Calculated properties

At the r2SCAN on HSE06 geometries level, Co_La in A-lanthana (charge +1, spin 5/2, about C3v symmetry, nucleus: La with 7 O at 2.34 to 2.82 Å, 5.34 Å from the atom with the most spin) (remark: hardly checked against measurements for such a metal; the isotropic part lacks core polarization) shows a ¹³⁹La isotropic hyperfine coupling constant of -0.44 MHz and a b(¹³⁹La) (A∥ = a_iso + 2b) of 0.14 MHz.